Relaxed structures from a DFT study of the aqueous equilibrium [Pd(H2O)4]²⁺ + C10H12N2O8⁴⁻ ⇌ [Pd(C10H12N2O8)]²⁻ + 4 H2O; ligand, in any protonation state: ethylenediaminetetraacetate

They can include metastable forms and fragments. Learned potentials proposed many of the starting structures.

A dissolved species (10 C, 12 H, 2 N, 8 O and 1 Pd atoms, charge -2, singlet), relaxed in B3LYP-D4 in a continuum of water:
33
pbc="F F F"
Pd -0.978 -0.785 -0.769
O -2.169 1.526 3.804
C -1.285 0.765 3.325
O -0.303 0.287 3.943
C -1.486 0.439 1.827
N -0.512 -0.493 1.197
C -0.652 -1.875 1.736
C -1.923 -2.538 1.184
O -2.34 -2.119 0.031
O -2.472 -3.444 1.819
C 0.893 0.066 1.195
C 1.579 -0.136 -0.149
N 0.678 0.282 -1.283
C 1.088 -0.253 -2.616
C -0.113 -0.721 -3.443
O -1.185 -1.047 -2.791
O -0.01 -0.82 -4.669
C 0.393 1.74 -1.345
C 1.591 2.688 -1.582
O 2.736 2.216 -1.786
O 1.284 3.911 -1.555
H -2.494 0.02 1.706
H -1.46 1.385 1.27
H -0.661 -1.874 2.833
H 0.206 -2.473 1.394
H 0.82 1.132 1.435
H 1.489 -0.41 1.984
H 1.804 -1.199 -0.307
H 2.521 0.427 -0.178
H 1.671 0.488 -3.175
H 1.724 -1.136 -2.46
H -0.101 2.05 -0.416
H -0.331 1.901 -2.157

A dissolved species (10 C, 14 H, 2 N, 9 O and 1 Pd atoms, charge -2, singlet), relaxed in B3LYP-D4 in a continuum of water:
36
pbc="F F F"
Pd -0.097 -0.361 -1.167
O 1.423 4.08 -1.706
C 1.459 2.829 -1.635
O 1.853 2.071 -2.568
C 0.956 2.28 -0.288
N 1.109 0.832 0.062
C 2.564 0.492 0.124
C 2.848 -1.025 0.159
O 2.793 -1.645 -0.948
O 3.142 -1.545 1.259
C 0.483 0.626 1.421
C -1.03 0.557 1.33
N -1.408 -0.535 0.38
C -2.743 -0.399 -0.267
C -2.757 -1.136 -1.61
O -1.606 -1.303 -2.187
O -3.824 -1.506 -2.106
C -1.224 -1.898 0.961
C -2.103 -2.28 2.176
O -2.957 -1.474 2.617
O -1.863 -3.432 2.626
H 1.464 2.863 0.498
H -0.111 2.533 -0.236
H 2.986 0.976 1.017
H 3.044 0.911 -0.767
H 0.888 -0.304 1.834
H 0.791 1.446 2.088
H -1.459 0.368 2.322
H -1.459 1.491 0.948
H -3.542 -0.767 0.387
H -2.922 0.666 -0.475
H -1.414 -2.635 0.17
H -0.174 -2.017 1.255
O 1.289 -0.41 -2.718
H 1.592 0.557 -2.738
H 2.009 -0.904 -2.222

A dissolved species (10 C, 12 H, 2 N, 8 O and 1 Pd atoms, charge -2, singlet), relaxed in B3LYP-D4 in a continuum of water:
33
pbc="F F F"
Pd -0.265 -0.064 1.375
O 0.446 -3.528 -1.488
C 0.11 -2.915 -0.44
O 0.798 -2.813 0.607
C -1.296 -2.278 -0.425
N -1.315 -0.804 -0.209
C -2.697 -0.399 0.179
C -2.95 -0.759 1.652
O -1.907 -0.798 2.419
O -4.102 -0.964 2.049
C -0.772 -0.082 -1.416
C -0.072 1.211 -1.03
N 0.928 0.968 0.072
C 1.313 2.201 0.822
C 1.465 1.936 2.323
O 0.798 0.939 2.812
O 2.157 2.692 3.012
C 2.128 0.197 -0.343
C 3.061 0.837 -1.396
O 2.8 1.972 -1.866
O 4.05 0.117 -1.702
H -1.821 -2.481 -1.37
H -1.86 -2.75 0.39
H -3.442 -0.877 -0.475
H -2.793 0.693 0.08
H -1.589 0.125 -2.124
H -0.072 -0.762 -1.916
H -0.795 1.939 -0.643
H 0.423 1.647 -1.908
H 0.508 2.943 0.716
H 2.231 2.639 0.416
H 2.723 -0.003 0.56
H 1.812 -0.778 -0.73

A dissolved species (10 C, 12 H, 2 N, 8 O and 1 Pd atoms, charge -2, singlet), relaxed in B3LYP-D4 in a continuum of water:
33
pbc="F F F"
Pd -1.162 -0.405 0.372
O -2.166 -2.183 0.032
C -1.784 -2.695 -1.095
O -2.318 -3.679 -1.617
C -0.629 -1.977 -1.805
N 0.25 -1.296 -0.809
C 1.137 -2.312 -0.177
C 1.809 -1.85 1.134
O 1.051 -1.594 2.104
O 3.067 -1.798 1.145
C 1.053 -0.161 -1.395
C 0.327 1.171 -1.246
N -0.16 1.365 0.169
C 0.998 1.655 1.058
C 0.749 1.727 2.572
O 1.794 1.921 3.252
O -0.415 1.61 3.023
C -1.211 2.423 0.279
C -2.413 1.992 1.12
O -2.634 0.721 1.234
O -3.17 2.852 1.584
H -1.072 -1.218 -2.467
H -0.046 -2.679 -2.42
H 0.526 -3.194 0.059
H 1.895 -2.604 -0.919
H 1.254 -0.361 -2.458
H 2.02 -0.141 -0.882
H 0.997 1.998 -1.532
H -0.555 1.201 -1.898
H 1.773 0.9 0.893
H 1.421 2.624 0.741
H -0.785 3.353 0.676
H -1.601 2.634 -0.728

A dissolved species (10 C, 12 H, 2 N, 8 O and 1 Pd atoms, charge -2, singlet), relaxed in B3LYP-D4 in a continuum of water:
33
pbc="F F F"
Pd 0.129 1.326 0.209
O 0.641 2.578 -1.362
C 1.12 1.897 -2.356
O 1.632 2.417 -3.352
C 1.07 0.366 -2.237
N -0.007 -0.039 -1.294
C -1.355 0.105 -1.915
C -1.702 -0.843 -3.088
O -0.863 -1.686 -3.488
O -2.859 -0.665 -3.554
C 0.162 -1.36 -0.594
C -0.577 -1.335 0.742
N -0.142 -0.154 1.567
C -1.178 0.409 2.476
C -0.849 1.881 2.782
O -0.146 2.512 1.895
O -1.281 2.406 3.812
C 1.073 -0.466 2.382
C 2.369 -0.754 1.593
O 2.842 0.179 0.895
O 2.881 -1.894 1.746
H 0.935 -0.091 -3.225
H 2.036 0.036 -1.828
H -1.457 1.136 -2.28
H -2.117 -0.031 -1.138
H 1.235 -1.529 -0.462
H -0.229 -2.172 -1.219
H -0.391 -2.268 1.294
H -1.659 -1.247 0.584
H -1.255 -0.174 3.406
H -2.151 0.387 1.963
H 0.818 -1.326 3.018
H 1.275 0.398 3.029

A dissolved species (10 C, 12 H, 2 N, 8 O and 1 Pd atoms, charge -2, singlet), relaxed in B3LYP-D4 in a continuum of water:
33
pbc="F F F"
Pd -0.856 -0.817 0.737
O -1.297 -2.724 0.051
C -0.334 -3.138 -0.711
O -0.237 -4.299 -1.119
C 0.743 -2.104 -1.074
N 0.166 -0.73 -1.03
C -0.741 -0.495 -2.186
C -0.098 -0.419 -3.588
O 1.147 -0.516 -3.717
O -0.93 -0.248 -4.519
C 1.161 0.391 -0.854
C 1.423 0.693 0.614
N 0.145 0.838 1.397
C 0.333 0.554 2.854
C -0.91 -0.109 3.454
O -1.625 -0.823 2.643
O -1.154 0.004 4.659
C -0.487 2.182 1.263
C -1.167 2.495 -0.085
O -2.185 1.816 -0.38
O -0.685 3.437 -0.766
H 1.543 -2.178 -0.322
H 1.171 -2.321 -2.061
H -1.279 0.443 -2.004
H -1.49 -1.298 -2.204
H 0.752 1.266 -1.369
H 2.109 0.135 -1.346
H 2.027 1.61 0.706
H 1.982 -0.134 1.07
H 1.156 -0.165 2.971
H 0.596 1.47 3.401
H -1.268 2.253 2.032
H 0.288 2.93 1.483

A dissolved species with 12 outer waters (10 C, 36 H, 2 N, 20 O and 1 Pd atoms, charge -2, singlet), relaxed in B3LYP-D4 in a continuum of water:
69
pbc="F F F"
Pd -0.614 -0.766 -1.537
O -1.475 1.25 3.222
C -0.8 0.317 2.692
O 0.014 -0.427 3.282
C -1.074 0.125 1.192
N -0.143 -0.763 0.448
C -0.333 -2.199 0.805
C -1.603 -2.749 0.153
O -2.025 -2.142 -0.905
O -2.154 -3.756 0.626
C 1.283 -0.262 0.518
C 1.963 -0.316 -0.843
N 1.082 0.288 -1.908
C 1.487 -0.071 -3.302
C 0.292 -0.443 -4.179
O -0.808 -0.765 -3.573
O 0.423 -0.472 -5.407
C 0.85 1.749 -1.756
C 2.096 2.652 -1.771
O 3.185 2.211 -2.202
O 1.881 3.824 -1.344
H -2.095 -0.269 1.091
H -1.06 1.112 0.712
H -0.36 -2.337 1.892
H 0.513 -2.775 0.401
H 1.249 0.768 0.891
H 1.856 -0.857 1.24
H 2.143 -1.356 -1.141
H 2.93 0.205 -0.802
H 2.057 0.741 -3.766
H 2.136 -0.957 -3.264
H 0.309 1.94 -0.824
H 0.193 2.071 -2.577
O -1.806 3.511 1.729
H -2.155 4.2 2.313
H -1.765 2.695 2.288
O -3.105 -1.874 -4.713
H -2.323 -1.44 -4.306
H -3.488 -2.416 -3.988
O -3.657 -5.477 -0.981
H -3.019 -6.098 -1.364
H -3.119 -4.886 -0.405
O 2.996 0.843 6.388
H 2.075 0.506 6.242
H 3.353 0.282 7.093
O 5.426 3.82 -2.16
H 5.045 4.611 -1.726
H 4.646 3.215 -2.202
O -4.129 -3.098 -2.428
H -3.434 -2.69 -1.863
H -4.097 -4.035 -2.141
O 0.939 3.974 1.295
H -0.028 3.824 1.373
H 1.149 3.91 0.339
O 3.738 5.76 -0.959
H 3.833 5.841 0.002
H 3.061 5.044 -1.089
O -1.225 -2.352 -6.762
H -0.632 -1.688 -6.351
H -1.985 -2.371 -6.142
O -1.499 1.94 5.839
H -1.518 1.675 4.881
H -2.37 1.694 6.185
O -1.344 -4.802 3.07
H -1.898 -5.586 3.2
H -1.629 -4.439 2.201
O 0.452 -0.071 5.954
H 0.319 -0.233 4.985
H -0.205 0.636 6.138

A dissolved species with 12 outer waters (10 C, 36 H, 2 N, 20 O and 1 Pd atoms, charge -2, singlet), relaxed in B3LYP-D4 in a continuum of water:
69
pbc="F F F"
Pd 0.358 -1.741 -1.571
O -1.639 -0.52 3.065
C -0.5 -0.743 2.56
O 0.589 -0.735 3.184
C -0.515 -0.966 1.045
N 0.722 -1.495 0.417
C 0.996 -2.889 0.87
C -0.044 -3.836 0.259
O -0.476 -3.512 -0.918
O -0.415 -4.847 0.865
C 1.89 -0.535 0.494
C 2.58 -0.387 -0.858
N 1.569 -0.154 -1.953
C 2.082 -0.396 -3.336
C 1.046 -1.102 -4.217
O 0.161 -1.833 -3.605
O 1.109 -1.006 -5.443
C 0.856 1.145 -1.85
C 1.73 2.41 -1.879
O 2.904 2.355 -2.312
O 1.147 3.455 -1.465
H -1.346 -1.641 0.805
H -0.753 0.002 0.584
H 0.995 -2.959 1.965
H 1.985 -3.191 0.496
H 1.5 0.428 0.84
H 2.615 -0.885 1.239
H 3.117 -1.307 -1.118
H 3.306 0.438 -0.819
H 2.406 0.54 -3.804
H 2.953 -1.065 -3.275
H 0.258 1.168 -0.934
H 0.148 1.211 -2.688
O 4.745 4.317 -1.861
H 4.051 3.629 -2.024
H 5.551 3.811 -1.68
O -1.69 1.954 4.199
H -1.957 1.992 5.129
H -1.728 0.999 3.941
O -2.756 0.509 -1.469
H -3.025 0.315 -0.545
H -2.778 -0.341 -1.959
O -0.343 3.432 0.845
H 0.198 2.977 1.527
H 0.159 3.376 -0.001
O 1.861 5.967 -2.246
H 1.004 6.392 -2.395
H 1.635 5.045 -1.963
O -3.166 -5.447 0.511
H -3.296 -6.407 0.54
H -2.197 -5.321 0.622
O -3.576 0.388 1.242
H -2.947 -0.044 1.864
H -3.405 1.348 1.395
O 0.552 -0.135 5.853
H 0.076 0.706 5.912
H 0.53 -0.355 4.887
O 0.878 2.249 3.082
H 1.087 1.302 2.999
H 0.031 2.245 3.581
O -2.741 -1.728 -3.206
H -1.814 -1.753 -3.509
H -2.887 -2.61 -2.796
O -2.866 3.007 1.867
H -2.558 2.747 2.762
H -2.025 3.172 1.379
O -2.799 -4.318 -2.09
H -1.905 -4.112 -1.732
H -3.232 -4.714 -1.307

A dissolved species with 12 outer waters (10 C, 38 H, 2 N, 21 O and 1 Pd atoms, charge -2, singlet), relaxed in B3LYP-D4 in a continuum of water:
72
pbc="F F F"
Pd 0.089 0.882 -1.051
O 1.749 5.351 -1.504
C 1.699 4.1 -1.499
O 1.978 3.364 -2.491
C 1.235 3.516 -0.157
N 1.35 2.054 0.142
C 2.791 1.641 0.118
C 2.96 0.114 -0.003
O 3.105 -0.35 -1.175
O 2.949 -0.581 1.042
C 0.783 1.846 1.531
C -0.728 1.744 1.503
N -1.104 0.636 0.574
C -2.485 0.692 0.021
C -2.534 -0.108 -1.28
O -1.434 -0.16 -1.962
O -3.58 -0.661 -1.646
C -0.811 -0.726 1.105
C -1.629 -1.211 2.311
O -2.317 -0.42 2.986
O -1.506 -2.458 2.536
H 1.797 4.054 0.623
H 0.18 3.801 -0.047
H 3.272 2.008 1.038
H 3.264 2.112 -0.747
H 1.219 0.928 1.931
H 1.106 2.673 2.179
H -1.114 1.548 2.511
H -1.197 2.661 1.125
H -3.223 0.319 0.741
H -2.727 1.738 -0.219
H -0.967 -1.44 0.291
H 0.25 -0.792 1.374
O 1.323 0.917 -2.725
H 1.634 1.879 -2.724
H 2.106 0.406 -2.386
O 1.071 -2.857 3.769
H 0.167 -2.747 3.408
H 1.607 -3.112 2.985
O 2.501 6.702 -3.8
H 2.708 5.942 -4.382
H 2.221 6.254 -2.966
O 2.48 -0.407 3.804
H 2.685 -0.356 2.847
H 1.933 -1.22 3.878
O -3.682 -3.674 1.064
H -3.342 -3.699 0.139
H -2.945 -3.316 1.598
O 2.963 4.125 -4.925
H 2.31 3.836 -5.579
H 2.588 3.851 -4.051
O -5.088 0.009 2.692
H -5.233 -0.501 1.861
H -4.135 -0.124 2.871
O 2.462 -2.917 -1.728
H 2.588 -3.383 -0.883
H 2.733 -1.986 -1.516
O -3.008 -3.528 -1.643
H -3.287 -2.602 -1.782
H -2.04 -3.496 -1.776
O -0.159 -4.024 0.642
H -0.321 -3.599 -0.227
H -0.659 -3.482 1.296
O -0.27 -2.838 -1.946
H -0.544 -1.903 -1.978
H 0.721 -2.836 -1.926
O 2.407 -3.315 1.298
H 1.488 -3.52 0.995
H 2.553 -2.356 1.13
O -5.344 -1.541 0.394
H -4.807 -2.314 0.689
H -4.803 -1.145 -0.322

A dissolved species with 12 outer waters (10 C, 38 H, 2 N, 21 O and 1 Pd atoms, charge -2, singlet), relaxed in B3LYP-D4 in a continuum of water:
72
pbc="F F F"
Pd 0.747 -0.076 -0.669
O 1.038 4.201 -0.361
C 1.399 3.124 -0.921
O 0.97 2.73 -2.033
C 2.454 2.27 -0.194
N 1.926 1.096 0.576
C 3.119 0.388 1.125
C 2.884 -1.027 1.66
O 1.712 -1.473 1.717
O 3.921 -1.658 2.003
C 0.997 1.511 1.692
C -0.435 1.685 1.212
N -0.872 0.48 0.434
C -1.929 0.746 -0.579
C -1.849 -0.263 -1.721
O -0.723 -0.867 -1.894
O -2.831 -0.432 -2.463
C -1.222 -0.691 1.284
C -2.471 -0.608 2.17
O -3.111 0.469 2.277
O -2.751 -1.691 2.755
H 3.145 1.873 -0.947
H 3.014 2.906 0.507
H 3.556 1.003 1.93
H 3.868 0.317 0.328
H 1.043 0.729 2.456
H 1.362 2.446 2.14
H -1.098 1.838 2.074
H -0.542 2.552 0.555
H -2.927 0.745 -0.126
H -1.754 1.737 -1.022
H -1.344 -1.561 0.626
H -0.364 -0.912 1.927
O 2.385 -0.745 -1.771
H 2.412 -0.178 -2.597
H 2.162 -1.678 -2.046
O -1.22 -3.98 2.242
H -1.74 -3.159 2.414
H -0.525 -3.998 2.939
O -5.306 0.479 3.873
H -4.5 0.467 3.292
H -5.639 1.386 3.814
O -5.199 0.948 -2.006
H -5.754 0.754 -2.775
H -4.363 0.455 -2.171
O 0.159 -0.812 -4.568
H -0.095 -0.966 -3.633
H -0.692 -0.546 -4.979
O -2.504 -0.216 -5.228
H -2.678 -0.309 -4.265
H -2.706 0.711 -5.427
O 0.918 -4.053 4.067
H 1.72 -4.167 3.5
H 0.912 -4.823 4.654
O 2.128 0.964 -3.783
H 1.381 0.461 -4.187
H 1.705 1.612 -3.166
O -1.499 4.973 -1.056
H -1.687 4.554 -1.909
H -0.568 4.706 -0.852
O 1.593 -3.264 -2.213
H 0.82 -3.225 -2.796
H 1.229 -3.456 -1.312
O 0.883 -3.662 0.391
H 0.048 -3.847 0.878
H 1.199 -2.826 0.816
O 1.848 5.077 2.085
H 1.576 4.736 1.196
H 1.809 6.041 2.001
O 3.044 -4.295 2.284
H 2.408 -4.332 1.543
H 3.402 -3.373 2.231
